Task: estimate the r²SCAN result for Ag₄GeTe₄ (P2₁/c).
Answer: magnetic moment per atom 0.00 Bohr magnetons per atom

Task: estimate the r²SCAN result for Mo₂As₃ (C2/m).
Answer: magnetic moment per atom 0.00 Bohr magnetons per atom

Q: What does r2SCAN+U give for natisite-type Li₂VSiO₅?
A: The magnetic moment per atom is 0.00 Bohr magnetons per atom.

Task: estimate the r²SCAN result for CaNi₅ (P6/mmm).
Answer: magnetic moment per atom 0.43 Bohr magnetons per atom

Task: estimate the r²SCAN result for CaSb₃O₇ (Pnma).
Answer: magnetic moment per atom 0.00 Bohr magnetons per atom

Q: What does r²SCAN give for BaCa₂Si₃O₉ (P1̄)?
A: The magnetic moment per atom is 0.00 Bohr magnetons per atom.

Task: estimate the r2SCAN+rVV10 result for pyrochlore Tl₂Ge₂O₇.
Answer: magnetic moment per atom 0.00 Bohr magnetons per atom

Q: What does r²SCAN give for AgTa₃O₈ (P2₁/c)?
A: The magnetic moment per atom is 0.00 Bohr magnetons per atom.

Task: estimate the r²SCAN result for Ta₄InC₂ (Cmcm).
Answer: magnetic moment per atom 0.00 Bohr magnetons per atom

Task: estimate the HSE result for Sr5CaO6 (C2/m).
Answer: magnetic moment per atom 0.00 Bohr magnetons per atom

Task: estimate the r²SCAN result for Ag₅In₂Cl₁₂ (P1̄) (remark: the magnetic order is undecided).
Answer: magnetic moment per atom 0.00 Bohr magnetons per atom

Q: What does r²SCAN give for Cs2HfO3 (Cmcm)?
A: The magnetic moment per atom is 0.00 Bohr magnetons per atom.

Q: What does HSE give for LiSnI₃ (R3̄)?
A: The magnetic moment per atom is 0.00 Bohr magnetons per atom.

Q: What does r2SCAN+rVV10 give for SrTi(BO₃)₂ (R3̄)?
A: The magnetic moment per atom is 0.00 Bohr magnetons per atom.

Task: estimate the r²SCAN result for ordered MgSn₀.₅Ge₀.₅N₂ (I4̄2m).
Answer: magnetic moment per atom 0.00 Bohr magnetons per atom

Task: estimate the HSE06+D3 result for NaSbTe₂ (R3̄m).
Answer: magnetic moment per atom 0.00 Bohr magnetons per atom

Task: estimate the optB86b-vdW result for IrTe₂ (P3̄m1).
Answer: magnetic moment per atom 0.00 Bohr magnetons per atom

Q: What does HSE give for InAsTe₃ (P2₁/c)?
A: The magnetic moment per atom is 0.00 Bohr magnetons per atom.

Q: What does r²SCAN give for SrCa2Zn2 (Cmmm)?
A: The magnetic moment per atom is 0.00 Bohr magnetons per atom.

Task: estimate the r²SCAN result for Co₃PdO₆ (P2/m).
Answer: magnetic moment per atom 0.00 Bohr magnetons per atom

Q: What does r2SCAN+rVV10 give for InSb₃Se₆ (P2₁/m)?
A: The magnetic moment per atom is 0.00 Bohr magnetons per atom.

Task: estimate the r²SCAN result for SrNb₅Se₈ (C2/m) (remark: the magnetic order is undecided).
Answer: magnetic moment per atom 0.00 Bohr magnetons per atom

Task: estimate the r²SCAN result for Ti₃Nb₂B₆ (Cmmm).
Answer: magnetic moment per atom 0.00 Bohr magnetons per atom

Task: estimate the r2SCAN+rVV10 result for NaAg₂AsSe₄ (I4̄2m).
Answer: magnetic moment per atom 0.00 Bohr magnetons per atom

Task: estimate the r²SCAN result for Bi₃Mo₂SbO₁₂ (P1).
Answer: magnetic moment per atom 0.00 Bohr magnetons per atom

Task: estimate the r²SCAN result for CaRh2Si2 (I4/mmm).
Answer: magnetic moment per atom 0.00 Bohr magnetons per atom

Q: What does r²SCAN give for Li₆Sb₂As (P6̄2m)?
A: The magnetic moment per atom is 0.00 Bohr magnetons per atom.

Task: estimate the r2SCAN+rVV10 result for HfGeO₄ (I4₁/amd).
Answer: magnetic moment per atom 0.00 Bohr magnetons per atom

Q: What does HSE06+D3 give for La₃AlSe₆ (Cmc2₁)?
A: The magnetic moment per atom is 0.00 Bohr magnetons per atom.

Task: estimate the r²SCAN result for Tl3GeTe3 (P-1).
Answer: magnetic moment per atom 0.00 Bohr magnetons per atom

Task: estimate the r²SCAN result for K₂Zn₆O₇ (Pnnm).
Answer: magnetic moment per atom 0.00 Bohr magnetons per atom

Q: What does r²SCAN give for HfPd (Cmcm)?
A: The magnetic moment per atom is 0.00 Bohr magnetons per atom.